* a-InGaZnO$_{4}$ obtained at a quenching rate of 3 K ps⁻¹, O atom (bonded to 2 Ga and 1 Zn; 2.76 Å from the defect) at an O vacancy holding one H (charge +1; as H on metal; the missing O was bonded to 2 In and 1 Ga; nearest metals Ga at 1.8 Å, In at 2.0 Å, In at 2.4 Å, Zn at 3.2 Å and Zn at 3.3 Å): r²SCAN (remark: such values missed their lab check; a learned potential made the glass) C_Q(¹⁷O) 5.11 MHz, EFG asymmetry parameter η 0.14